Simulation summary

1. Y2Fe2RhIr2B4 [Fmmm]: r2SCAN density of states at the Fermi energy 0.38 per eV per atom
2. TlCdAlF6 [Imma]: r2SCAN principal component of the electric field gradient at the thallium site 2.76 ×10²¹ V/m², EFG asymmetry (Tl) 0.67, principal component of the electric field gradient at the cadmium site 10.2 ×10²¹ V/m², EFG asymmetry (Cd) 0.57, principal component of the electric field gradient at the aluminum site 1.54 ×10²¹ V/m², EFG asymmetry (Al) 0.03
3. Sc12Co6Ga [Im-3]: r2SCAN 4p orbital population per Ga atom (occupied states) 3.1, gallium 4p band centre (filled states only, Fermi level at zero) -1.59 eV
4. Pd4In3Ga [R3]: r2SCAN plasma energy 5.01 eV, Fermi velocity v<sub>F</sub> (rms) 7.38 ×10⁵ m/s, product of resistivity and mean free path 15.1 ×10⁻¹⁶ Ω m², lowest plasma frequency ω<sub>p</sub> 4.90 eV, largest intraband plasma frequency 5.21 eV, figure of merit ρλ along the optimal transport axis 14.0 ×10⁻¹⁶ Ω m²
5. B20 PtAl [P213]: r2SCAN principal component of the electric field gradient at the aluminum site -1.11 ×10²¹ V/m², EFG asymmetry (Al) 0.00, Al quadrupolar coupling constant C<sub>Q</sub> (absolute value) 3.93 MHz, Al NQR frequency ν<sub>NQR</sub> (highest line) 1.18 MHz
6. BaPdPt<sub>2</sub> [No. 166]: r2SCAN volume-normalized absorption cross section of a small nanosphere in water (400–700 nm) 16 μm²/μm³, volume-normalized absorption cross section of a small nanosphere in water (700–1350 nm) 5.1 μm²/μm³
7. Ca<sub>4</sub>AuSn<sub>3</sub> [No. 25]: r2SCAN volume-normalized absorption cross section of a small nanosphere in water (400–700 nm) 18 μm²/μm³, volume-normalized absorption cross section of a small nanosphere in water (700–1350 nm) 7.8 μm²/μm³
8. A15 V<sub>3</sub>Ir: r2SCAN ε<sub>2</sub>^inter(0.5 eV) 65, ε<sub>2</sub>^inter(0.75 eV) 88, ε<sub>2</sub>^inter(1 eV) 59, ε<sub>2</sub>^inter(1.25 eV) 48, ε<sub>2</sub>^inter(1.5 eV) 45, ε<sub>2</sub>^inter(2 eV) 40